First-principles data

Crystal	Functional	Remark	Thermochemical onset at 0 K [eV]
gas-phase dissociative ionization e⁻ + Zr(NEtMe)3 → Zr(NEtMe)2 + NEtMe⁺ (rearranged) + 2 e⁻	B2GP-PLYP-D3(BJ)//ωB97X-D3(BJ)	not checked against measurements; a ground state's spin is unsure	9.13